Calculated properties

r²SCAN gives orthorhombic Y3Ge2Se (Immm) a formation energy of -1.36 eV/atom.
r²SCAN predicts that orthorhombic Mo2NiPt (Pmm2) has a sizes of spin moments (with spin-orbit coupling, Ni) of 0.23 μB and a net spin moment (with spin-orbit coupling) of 0.26 μB per formula unit.
r²SCAN predicts that ZrTa5 (Cmmm) has a unscreened plasma energy of free electrons of 6.53 eV, a least unscreened plasma energy over polarisations of 5.84 eV, a lowest plasmon of 20.61 eV, a plasmonic quality −ε1/ε2 at 633 nm of 0.91, a sunlight absorbed by an opaque piece of 31 % and a daylight through a 10 nm film of 46 %.
r²SCAN gives Heusler Cu2MnIn a plasma frequency of 7.17 eV, a rms Fermi velocity of 9.16 ×10⁵ m/s, a resistivity times mean free path of 9.79 ×10⁻¹⁶ Ω m² and a spin polarisation of current of 53 %.